Simulation summary

compound  symmetry  case  theory  result
Mg2ZnN2  C2/m  at 600 K  DFT-r2SCAN  lattice contribution to the thermal conductivity parallel to a 4.1 W/mK; lattice thermal conductivity along [010] 4.5 W/mK; c-axis phonon thermal conductivity kph 4.2 W/mK
InGeAsS  P3m1  at T = 300 K  r2SCAN+rVV10  100 × F_cubic/F_harmonic at classical thermal displacements 17; percentage contribution of four-phonon processes to the scattering of heat-carrying phonons 11; coherences' conductivity κC as a percentage of total lattice thermal conductivity 0.00